Computed values

[r2SCAN + T-matrix and Boltzmann transport] diamond-cubic Ge (space group Fd-3m), Si on Ge's site, neutral, 1e20 defects/cm³ (remark: this method missed its lab check): mode-averaged phonon-defect scattering rate at ν = 0.5 THz = 0.0042 ns⁻¹, mode-averaged phonon-defect scattering rate at ν = 1 THz = 0.073 ns⁻¹, mode-averaged phonon-defect scattering rate at ν = 1.5 THz = 0.46 ns⁻¹, mode-averaged phonon-defect scattering rate at ν = 2 THz = 3.5 ns⁻¹, mode-averaged phonon-defect scattering rate at ν = 3 THz = 25 ns⁻¹, mode-averaged phonon-defect scattering rate at ν = 4 THz = 35 ns⁻¹
[PBEsol (partly with r2SCAN force constants) + T-matrix and Boltzmann transport] C (space group #227), N interstitial (Nᵢ), 1E20 defects/cc, defect charge +1, free-carrier scattering off (remark: the same calculation in r2SCAN missed its lab check on dopants that give free carriers; from a small supercell, whose images affect the defect strongly; the force constants are rough): mode-averaged phonon-defect scattering rate at ν = 4 THz = 1.2 ns⁻¹, mode-averaged phonon-defect scattering rate at ν = 6 THz = 10 ns⁻¹, mode-averaged phonon-defect scattering rate at ν = 8 THz = 100 ns⁻¹, mode-averaged phonon-defect scattering rate at ν = 12 THz = 150 ns⁻¹, mode-averaged phonon-defect scattering rate at ν = 16 THz = 150 ns⁻¹, mode-averaged phonon-defect scattering rate at ν = 24 THz = 100 ns⁻¹
[PBEsol (partly with r2SCAN force constants) + T-matrix and Boltzmann transport] corundum-type Ga₂O₃, Li interstitial (Liᵢ), 1E20 defects/cc, defect charge +1, free-carrier scattering off (remark: the same calculation in r2SCAN missed its lab check on dopants that give free carriers; the defect's scattering is probably a little low): mode-averaged phonon-defect scattering rate at ν = 1.5 THz = 0.68 ns⁻¹, mode-averaged phonon-defect scattering rate at ν = 2 THz = 2.2 ns⁻¹, mode-averaged phonon-defect scattering rate at ν = 3 THz = 19 ns⁻¹, mode-averaged phonon-defect scattering rate at ν = 4 THz = 60 ns⁻¹, mode-averaged phonon-defect scattering rate at ν = 6 THz = 60 ns⁻¹, mode-averaged phonon-defect scattering rate at ν = 8 THz = 110 ns⁻¹
[PBEsol (partly with r2SCAN force constants) + T-matrix and Boltzmann transport] 3C-SiC, Al interstitial (Alᵢ), 1E20 defects/cc, defect charge +3, free-carrier scattering off (remark: the same calculation in r2SCAN missed its lab check on dopants that give free carriers; the defect's scattering is probably a little low): mode-averaged phonon-defect scattering rate at ν = 2 THz = 0.16 ns⁻¹, mode-averaged phonon-defect scattering rate at ν = 3 THz = 0.93 ns⁻¹, mode-averaged phonon-defect scattering rate at ν = 4 THz = 3.5 ns⁻¹, mode-averaged phonon-defect scattering rate at ν = 6 THz = 28 ns⁻¹, mode-averaged phonon-defect scattering rate at ν = 8 THz = 140 ns⁻¹, mode-averaged phonon-defect scattering rate at ν = 12 THz = 220 ns⁻¹